First-principles data

Calculations on Li2MgZrSeS3 in Pm with HSE06 hybrid DFT (remark: doubtful: it includes the strain energy of another functional's geometry) yield an E_mix (ref. Li₂MgZrSe₄ and Li₂MgZrS₄, both P2/m) of 10.97 meV/atom.